First-principles data

* Ga4SeS3 (Cm): PBE+D3(BJ) direction-averaged hole mass m$_h$ (harmonic mean) 0.332 m_e, modulus of rigidity (Hill average) 20.44 GPa, polycrystalline Young's modulus (Hill) 51.07 GPa, ν$_{VRH}$ 0.249
* LaO$_8$ScTa$_2$ (I$\bar{4}$, tetragonal): DFT (PBE) (remark: doubtful) direction-averaged hole mass m$_h$ (harmonic mean) 1.832 m_e
* GeInO$_7$SiY (P1, triclinic): DFT (PBE) (remark: doubtful) direction-averaged hole mass m$_h$ (harmonic mean) 2.026 m_e
* Al$_2$GaInO$_6$ (Cm, monoclinic): DFT (PBEsol) direction-averaged hole mass m$_h$ (harmonic mean) 2.634 m_e, ΔE$_{mix}$ vs. Cm GaAlO$_3$ and Cm InAlO$_3$ -26.77 meV atom⁻¹
* BeCdTe$_3$Zn (Cc, monoclinic): DFT (PBE) direction-averaged hole mass m$_h$ (harmonic mean) 0.242 m_e
* ordered AlP$_{0.25}$As$_{0.75}$ (Amm2, orthorhombic): PW91 direction-averaged hole mass m$_h$ (harmonic mean) 0.253 m_e
* B$_2$Be$_2$MgO$_6$ (Pnnm, orthorhombic): DFT (PBEsol) direction-averaged hole mass m$_h$ (harmonic mean) 1.605 m_e
* Ge$_3$N$_8$SiSn$_2$ (Pm, monoclinic): DFT (PBEsol) (remark: doubtful) direction-averaged hole mass m$_h$ (harmonic mean) 4.591 m_e
* GeSb$_2$Se$_4$ (R3m, rhombohedral): revTPSS (remark: doubtful: the gap is so narrow that the bands may be inverted) direction-averaged hole mass m$_h$ (harmonic mean) 0.171 m_e
* RbCaCl3 (Pm-3m): DFT (LDA) (remark: doubtful) direction-averaged hole mass m$_h$ (harmonic mean) 1.512 m_e
* VNbO5 (Pmc21): vdW-DF2 (remark: doubtful: it relaxed to a cell whose proportions differ from the given one's by over 8%) direction-averaged hole mass m$_h$ (harmonic mean) 3.219 m_e
* In2SeS (P3m1), sheet, 3 layers: PBE+D3(BJ) direction-averaged hole mass m$_h$ (harmonic mean) 2.131 m_e
* Be$_6$SeTe$_5$ (Cm, monoclinic): DFT (PBEsol) direction-averaged hole mass m$_h$ (harmonic mean) 0.278 m_e
* Al$_2$Ga$_2$In$_4$S$_3$Se$_5$ (Pm, monoclinic): PBE+D3(BJ) direction-averaged hole mass m$_h$ (harmonic mean) 0.274 m_e, ΔE$_{mix}$ vs. Pm In$_4$Ga$_4$S$_3$Se$_5$ and Pm In$_4$Al$_4$S$_3$Se$_5$ -12.76 meV atom⁻¹
* Na$_2$S$_3$ (Cmc2$_1$, orthorhombic): DFT (r2SCAN) (remark: doubtful) direction-averaged hole mass m$_h$ (harmonic mean) 1.588 m_e
* AsK$_4$PZn (R3m, rhombohedral): DFT (PBE) (remark: doubtful) direction-averaged hole mass m$_h$ (harmonic mean) 2.272 m_e
* CsKCd2Cl6 (Fm-3m): DFT (PBE) (remark: doubtful) direction-averaged hole mass m$_h$ (harmonic mean) 0.574 m_e
* Al$_2$GaIn$_2$N$_5$ (Imm2, orthorhombic): AM05 (remark: doubtful) direction-averaged hole mass m$_h$ (harmonic mean) 1.033 m_e
* Ga$_2$S$_3$SeTl$_2$ (Pma2, orthorhombic): DFT (PBEsol) direction-averaged hole mass m$_h$ (harmonic mean) 0.547 m_e
* MoSe$_3$TeW (C2/m, monoclinic): DFT (PBE) direction-averaged hole mass m$_h$ (harmonic mean) 1.029 m_e
* CdIn$_2$S$_3$Se (P1, triclinic): rSCAN direction-averaged hole mass m$_h$ (harmonic mean) 0.469 m_e
* AgBaGeLiSe$_4$ (I$\bar{4}$, tetragonal): DFT (PBE) direction-averaged hole mass m$_h$ (harmonic mean) 0.569 m_e
* Br$_4$Cd$_3$Cl$_2$ (P$\bar{1}$, triclinic), 2D sheet, number of layers: 2: DFT (LDA) (remark: doubtful) direction-averaged hole mass m$_h$ (harmonic mean) 1.544 m_e
* Cd$_4$MgO$_6$Zn (Cm, monoclinic): DFT (PBE) (remark: doubtful: the gap is so narrow that the bands may be inverted) direction-averaged hole mass m$_h$ (harmonic mean) 0.234 m_e
* N$_2$OTi$_2$ (Cc, monoclinic): DFT (PBE) (remark: doubtful) direction-averaged hole mass m$_h$ (harmonic mean) 1.219 m_e
* Al8Te3Se3S2 (Pm): PBE+D4 direction-averaged hole mass m$_h$ (harmonic mean) 0.326 m_e
* LiAuI4 (P21/c), sheet, 2 layers: PBEsol+D3 direction-averaged hole mass m$_h$ (harmonic mean) 0.993 m_e
* Hf$_3$S$_4$Se$_2$ (C2/m, monoclinic), 2D sheet, 1-layer-thick film: PBE+D3(BJ) direction-averaged hole mass m$_h$ (harmonic mean) 0.213 m_e
* AsSi, 2D sheet: WC direction-averaged hole mass m$_h$ (harmonic mean) 1.008 m_e
* paraelectric LiNbO$_3$: DFT (PBE) direction-averaged hole mass m$_h$ (harmonic mean) 1.831 m_e
* SSeTeZn$_3$ (P3m1, trigonal): PBE+D3(BJ) direction-averaged hole mass m$_h$ (harmonic mean) 0.237 m_e
* O$_8$ScTaTiZr (I$\bar{4}$, tetragonal): DFT (PBEsol) direction-averaged hole mass m$_h$ (harmonic mean) 1.664 m_e